Formula, Space group, Case, Theory, Remark, Result, experimental value
KPtIn3, Pnma, -, r2SCAN+rVV10, -, mean atomic volume 25.1 Å³/atom, -
InCrO3, R3c, -, r2SCAN+rVV10, -, mean atomic volume 10.9 Å³/atom, -
hexagonal Cu₆ZnGe, P6̄m2, -, r2SCAN+rVV10, -, magnetic moment 0.00 μ_B/atom, -
Nb2AlC MAX phase, P63/mmc, (10-10) surface, DFT-r2SCAN, "on (10−10), O next to Nb, H to Al and Nb", r2SCAN energy of H₂O fragments coadsorbed on neighboring sites -1.87 eV, -
triclinic BiMnO(AsO₄), P1̄, -, DFT-HSE06, -, calculated minimum direct band gap 3.50 eV, -
orthorhombic TaAl (111) surface, Cmmm, sites: 2, "RPA, on RPBE's structures", -, RPA adsorption energy of CO -1.31 eV, -
CrCuAl, P4/nmm, -, "r2SCAN, from the Fermi surface", -, average plasma frequency 2.08 eV, -
monoclinic ordered Sr₀.₂₅Ca₀.₇₅NiS₂O₈, C2, -, DFT-PBEsol, -, G 37 GPa; Young's modulus 92 GPa, -
hexagonal Hf₅NiPb₃, P6₃/mcm, -, r2SCAN+rVV10, -, magnetic moment 0.00 μ_B/atom, -
rhombohedral BiFeO₃, R3c, -, DFT-HSE06, -, magnetic moment 0.00 μ_B/atom, "BiFeO3 (perovskite): saturation moment per atom = 0.01 μB (in a saturating field, 5 K, weak ferromagnetism of canted antiferromagnet, epitaxial film, SQUID magnetometry)"
Li4Sr3Si2N6, C2/m, -, "r2SCAN+U, at the ground state's structure", -, Ce(III) 5d level depth below E_C (est.) 0.97 eV, -
NiZnSb, F-43m, interstitial H, DFT-r2SCAN, -, E_bind (single H interstitial) -0.79 eV; excess volume of the cell with one added H atom over the pristine cell 4.8 Å^3; change in total cell magnetisation on addition of one hydrogen atom 0.00 μ_B, -
monoclinic Fe₅CoGe₆, P2/m, -, DFT-r2SCAN, -, calculated energy band gap 0.00 eV, -
beta-GaS, P6₃/mmc, "gap: HSE06, wavelength: 589, thickness: 500", "an independent-particle absorption spectrum (r2SCAN+rVV10, shifted to HSE06's gap)", -, calculated optical absorption edge minus bandgap 0.51 eV; index of refraction n for 589 nm light 2.63; birefringence Δn at 589 nm 0.021, refractive index = 2.715 (at 633 nm)
fluorite-type PtSn₂, Fm3̄m, -, DFT (LDA), -, magnetic moment 0.00 μ_B/atom, -
tetragonal Nb₅GaSn₂ (112) surface, I4/mcm, -, r2SCAN+rVV10, -, work function Φ 3.99 eV, -
tetragonal Li₂HgHfF₈, I4̄, -, DFT-r2SCAN, -, G 26 GPa; Young's modulus 72 GPa, -
monoclinic AgHgSbSe₂, P2₁/m, start: HSE06, GW (G0W0@HSE06), -, calculated energy band gap 0.72 eV, -
orthorhombic Hf₂AlSi₂, Immm, -, r2SCAN+rVV10, -, magnetic moment 0.00 μ_B/atom, -
KLiCdO2, C2/m, -, evGW0, -, calculated energy band gap 3.71 eV, -
monoclinic Ni₅Ir, C2/m, -, DFT-PBEsol, -, bulk modulus B_0 241 GPa, -
orthorhombic Y₃AlS₆ (110) surface, Cmc2₁, -, band alignment in G0W0 (on r2SCAN's bands), -, ionisation energy of the most stable surface (G₀W₀) 6.96 eV; electron affinity χ at the G_0W_0 level 3.25 eV, -
ScIr3B, Pm-3m, -, DFT-r2SCAN, -, G 132 GPa; Young's modulus 338 GPa, -
Fe3AlC, R-3m, (0001) surface, DFT-r2SCAN, -, surface energy per unit area 2.36 J/m², -